First-principles data

Within HSE06+D3, CsAs4O6F (#191) is found to have a net magnetic moment μ of 0.0 μ_B/atom.
Mg4Ga3B6 (#166) was studied in r2SCAN, where its net magnetic moment μ equals 0.0 μ_B/atom.
ZnMo6S8 (#1) was studied in r2SCAN, where its net magnetic moment μ equals 0.0 μ_B/atom.
Hf2Ge (#140) was studied in r2SCAN, where its net magnetic moment μ equals 0.0 μ_B/atom.
Within HSE06+D3, Be2AsI (#122) is found to have a net magnetic moment μ of 0.0 μ_B/atom.
Na2ScO2F (#164) was studied in BEEF-vdW, where its net magnetic moment μ equals 0.0 μ_B/atom.
ZnAl3 (#221) was studied in r2SCAN, where its net magnetic moment μ equals 0.0 μ_B/atom.
Within r2SCAN+rVV10, ThAs2 (Pnma) is found to have a net magnetic moment μ of 0.0 μ_B/atom.
Within r2SCAN+rVV10, CrB-type CaSi (#63) is found to have a net magnetic moment μ of 0.0 μ_B/atom.
Within PBEsol, Ba5Pd4As4 (#119) is found to have a net magnetic moment μ of 0.0 μ_B/atom.
rock-salt ZrN was studied in r2SCAN+rVV10, where its net magnetic moment μ equals 0.0 μ_B/atom.
Within r2SCAN, AlMo6S8 (#1) is found to have a net magnetic moment μ of 0.0 μ_B/atom.
K5Ru4Zn2As6 (#139) was studied in r2SCAN+rVV10, where its net magnetic moment μ equals 0.0 μ_B/atom.
Within r2SCAN, La3Ni2IrAl3 (#189) is found to have a net magnetic moment μ of 0.0 μ_B/atom.
Within r2SCAN, orthorhombic BaF2 (#62) is found to have a net magnetic moment μ of 0.0 μ_B/atom.
Within r2SCAN+rVV10, La2Rh3Ga (R-3m) is found to have a net magnetic moment μ of 0.0 μ_B/atom.
ZrTaSe4 (#10) was studied in r2SCAN+rVV10, where its net magnetic moment μ equals 0.0 μ_B/atom.
Nb2SeS3 (#6) was studied in r2SCAN+rVV10, where its net magnetic moment μ equals 0.0 μ_B/atom.
Ba2Th3Ge4 (#164) was studied in r2SCAN, where its net magnetic moment μ equals 0.0 μ_B/atom.
TlPb2Cl4F3 (#12) was studied in r2SCAN+rVV10, where its net magnetic moment μ equals 0.0 μ_B/atom.
HfCu2Si2 (Immm) was studied in r2SCAN, where its net magnetic moment μ equals 0.0 μ_B/atom.
K3Cu8S6 (#12) was studied in r2SCAN, where its net magnetic moment μ equals 0.0 μ_B/atom.
Li2ZnHfO4 (#13) was studied in r2SCAN, where its net magnetic moment μ equals 0.0 μ_B/atom.
MgInIO6 (#102) was studied in r2SCAN+rVV10, where its net magnetic moment μ equals 0.0 μ_B/atom.